Ir5WTi6(010) surface [Cmmm], 12.9-Å-thick slab / GGA-PBEsol / E_vac − E_F: 4.60 eV
SnLaSe(100) surface [P4/nmm], 8.4-Å-thick slab / LDA / E_vac − E_F: 4.29 eV
GaCuU(10-10) surface [P63/mmc], 7.9-Å-thick slab / PBEsol+SOC / E_vac − E_F: 4.59 eV
Nb2HfN(100) surface [P4/nmm], 6.5-Å-thick slab / mBEEF / E_vac − E_F: 3.59 eV
ZnSc2(100) surface [Pnma], 12.3-Å-thick slab / r2SCAN-L / E_vac − E_F: 2.92 eV
EuCuGa3 [I4mm], (100) surface, 8.4 Å film / HISS (remark: not the ground state) / E_vac − E_F: 4.00 eV
Ga2ZnPdSr(100) surface [I-4m2], 6.6-Å-thick slab / HISS / E_vac − E_F: 3.52 eV
Cu2Zn3 [Fdd2], (100) surface, 8.7 Å film / vdW-DF-cx / E_vac − E_F: 4.69 eV
Ni6Pd2Fe(010) surface [C2/m], 7.1-Å-thick slab / HSE03 / E_vac − E_F: 4.20 eV
Ru3TiSc2Si3(010) surface [Amm2], 5.8-Å-thick slab / rev-vdW-DF2 / E_vac − E_F: 4.06 eV
Al3Mn(100) surface [P42/mnm], 6.2-Å-thick slab / r²SCAN / E_vac − E_F: 4.04 eV
Al5IrFe4(110) surface [P4/mmm], 6.1-Å-thick slab / GGA-PBEsol / E_vac − E_F: 4.85 eV
In5Ag(010) surface [Cmmm], 19.6-Å-thick slab / GGA-PBEsol / E_vac − E_F: 4.14 eV
Sn4FeMn(100) surface [I422], 12.9-Å-thick slab / HISS (remark: doubtful) / E_vac − E_F: 4.42 eV
Sc4NiCu3 [P4/mmm], (110) surface, 6.7 Å film / HSE06 / E_vac − E_F: 3.39 eV
Nb3Mo2Ru [Cmmm], (010) surface, 20.2 Å film / GGA-PBEsol / E_vac − E_F: 4.47 eV
InCu2(001) surface [Cmcm], 4.3-Å-thick slab / r2SCAN+D4 / E_vac − E_F: 4.49 eV
W8Nb(100) surface [I4/mmm], 9.5-Å-thick slab / GGA-PBEsol / E_vac − E_F: 4.43 eV
Sc2CoGa, (110) film, about 9 Å thick, with Al for the outermost Ga / HSEsol / E_vac − E_F: 3.81 eV
Rh2O3 [Pbcn], (010) surface, 7.7 Å film / r2SCAN+SOC / E_vac − E_F: 5.56 eV
LaAgZn2 [Fm-3m], (110) surface, 9.7 Å film / GGA-PBEsol / E_vac − E_F: 3.54 eV
BiMgCa(100) surface [I4/mmm], 6.8-Å-thick slab / r2SCAN+SOC / E_vac − E_F: 3.52 eV
In2Nb5(100) surface [C2/m], 5.0-Å-thick slab / HSE06 / E_vac − E_F: 3.68 eV
Ta4MoCr [P4/mmm], (110) surface, 6.7 Å film / r²SCAN / E_vac − E_F: 4.72 eV